First-principles data

Cs$_{2}$K$_{2}$ZnBiSb (R3m) by PBEsol+D3(BJ) (remark: doubtful: it includes the strain energy of another functional's geometry) => energy of mixing from Cs2K2ZnSb2 and Cs2K2ZnBi2 in the R-3m structure 0.695 meV/atom